Pb3Cd2BaS6 in C2/m / WC / average electron effective mass: 0.22 m_e
ZnCdCs2F6 in Fm-3m / GAM / G_VRH: 27.58 GPa / aggregate Young's modulus Y (VRH): 71.61 GPa / second-order elastic constant C11: 91.14 GPa / second-order elastic constant C12: 43.10 GPa / second-order elastic constant C44: 30.25 GPa / highest Gamma-point phonon wavenumber of the calculated cell: 415.3 cm-1
PdWHf2 in P4/mmm, +1.5% uniaxial deformation along [110] / HSE06 / average DOS within approximately ±0.2 eV of the Fermi level: 0.538 states/eV per atom / average electron speed at the Fermi level: 5.434 10⁵ m/s / strain energy per atom: 2.189 meV atom⁻¹ / σ_uniaxial (tensile > 0): 2.832 GPa
Ga2Cr2YC in P4/mmm / PBEsol / lowest zone-centre optic mode frequency (negative when imaginary): 144.4 cm-1
Ni5Ge in C2/m / MACE-MPA-0 (machine-learned potential) / lowest zone-centre optic mode frequency (negative when imaginary): 133.1 cm-1
In2YCsI6 in R3 / r2SCAN / volume: 49.7 Å3/atom
zinc-blende cadmium selenide, (110) in-plane biaxial strain of +1% / EV93 / calculated bandgap energy: 1.16 eV [expt.: unstrained CdSe (zincblende, F-43m): band gap = 1.7 eV (300 K)]
MgPb4TeSe4 in I4/m / PBEsol / θD from elastic constants: 199.9 K
Nb4B2SnGe in P-6m2 / SCAN / ΔHf: -0.53 eV per atom
V3Ti2C4 in C2/m, under an applied pressure of 8 GPa / PBEsol (remark: without LO-TO splitting) / ω_max(Γ): 774 cm-1
ZrHf2CN2 in P3m1, -1.5% uniaxial deformation along [11-20] / PBEsol / average DOS within approximately ±0.2 eV of the Fermi level: 0.272 states/eV per atom / strain energy per atom: 3.664 meV atom⁻¹ / σ_uniaxial (tensile > 0): -6.568 GPa
Hg2Zn3Se4Te in R3m / r2SCAN+D3(BJ) (remark: doubtful: the gap is so narrow that the bands may be inverted) / average electron effective mass: 0.04 m_e
Ga3Pd2 in P-3m1 / HSE12s / calculated bandgap energy: 0.00 eV
hcp Al in P63/mmc / GW (G₀W₀@PBEsol) / average electron speed at the Fermi level: 14.71 10⁵ m/s
TiPd4 in I4/m, on the lattice of CrPd4 / HSE06 / calculated bandgap energy: 0.00 eV
Au2B in P63/mmc / PBEsol / ΔHf: 0.45 eV per atom